Computed values

Crystal & Symmetry & Case & Method & Remark & Result \\
\hline
hexagonal La2O3 & P-3m1 & interstitial Zn & G0W0 from r²SCAN + r²SCAN relaxation energies & r2SCAN misplaces the host's 4f levels; a lower state may be missing; the host's gap may be too narrow; not converged with the cell's size; not checked against measurements & E(0/-1) - E$_{VBM}$ 4.92 eV \\
YAl$_3$N$_4$ & Cm & vanadium on the Y site, ordered alloy & r²SCAN with HSE06 band edges & less sure for a partly filled d or f shell; the host's gap may be too narrow; this method missed its lab check & E(+2/+1) - E$_{VBM}$ 1.68 eV; E$_{CBM}$ - E(+2/+1) 2.03 eV; E(+1/0) - E$_{VBM}$ 2.69 eV; E$_{CBM}$ - E(+1/0) 1.02 eV \\
hexagonal GaN & - & As-N pair (As$_{N}$–N$_{i}$), total magnetic moment 1 μB for q = 0 and 0 μB for q = -1 & r2SCAN & the pair isn't bound at some charges; this method missed its lab check & E(0/-1) - E$_{VBM}$ 2.24 eV; E$_{CBM}$ - E(0/-1) 0.13 eV \\
zircon (ZrSiO$_4$) & - & Co interstitial & r²SCAN with HSE06 band edges & a lower state may be missing; less sure for a partly filled d or f shell; the carriers may be the host's own; a charge may not be stable; the host's gap may be too narrow & E(-1/-3) - E$_{VBM}$ 6.13 eV; E$_{CBM}$ - E(-1/-3) 0.32 eV \\